Calculated properties

crystal & space group & case & functional & remark & result \\
\hline
NiSi & Pnma & carbon atoms inserted at random interstitial positions, c = 6.2/100 per lattice site, initialized at the position found in a DFT site search & PBEsol & the interstitials may not be on their most stable site; a cell changed shape, which a film might not allow; not fully relaxed & typical C–C nearest-neighbor distance 4.10 Å; typical interatomic distance from carbon to the closest nickel atom 1.92 Å; typical interatomic distance from carbon to the closest silicon atom 1.83 Å; typical Ni–Ni nearest-neighbor distance 2.59 Å; typical interatomic distance from nickel to the closest silicon atom 2.27 Å; typical Si–Si nearest-neighbor distance 2.64 Å \\
Ta & Im$\bar{3}$m & carbon atoms inserted at random interstitial positions, defect-to-lattice-site ratio 3.0:100 & PBEsol & - & typical C–C nearest-neighbor distance 5.04 Å; typical interatomic distance from carbon to the closest tantalum atom 2.05 Å; typical Ta–Ta nearest-neighbor distance 2.80 Å \\
TaN & Fm-3m & randomly placed C atoms on N sites, 2.9 per 100 lattice sites, or 6% of the N sites & PBEsol & the perfect host distorts too & typical C–C nearest-neighbor distance 3.95 Å; typical interatomic distance from carbon to the closest nitrogen atom 2.95 Å; typical interatomic distance from carbon to the closest tantalum atom 2.15 Å; typical N–N nearest-neighbor distance 2.88 Å; typical interatomic distance from nitrogen to the closest tantalum atom 2.18 Å; typical Ta–Ta nearest-neighbor distance 2.86 Å \\
Ir & Fm$\bar{3}$m & carbon atoms inserted at random interstitial positions, defect-to-lattice-site ratio 12.0:100 & PBEsol & - & typical C–C nearest-neighbor distance 2.91 Å; typical interatomic distance from carbon to the closest iridium atom 2.00 Å; typical Ir–Ir nearest-neighbor distance 2.66 Å \\